Formula  Symmetry  Functional  Spectral reflectance R(λ) at 450 nm [%]  Spectral reflectance R(λ) at 550 nm [%]  Spectral reflectance R(λ) at 633 nm [%]  Spectral reflectance R(λ) at 650 nm [%]
Sc4Mg3Ru  P4/mmm  r2SCAN  49  52  55  56
Sr4InAl3  Pmm2  r2SCAN  42  46  46  47